Within DFT-r2SCAN, MgGa₂GeN₄ (space group No. 31) is found to have a net spin moment of 0.00 μ_B/atom.
Na₃TaP₂ (space group No. 72) was studied in r2SCAN+rVV10, where its net spin moment equals 0.00 μ_B/atom.
Within DFT-r2SCAN, Ti4Os5Ge (space group R-3m) is found to have a net spin moment of 0.00 μ_B/atom.
Within r2SCAN+rVV10, Ag₂Cu₂Te₃I₂ (space group No. 164) is found to have a net spin moment of 0.00 μ_B/atom.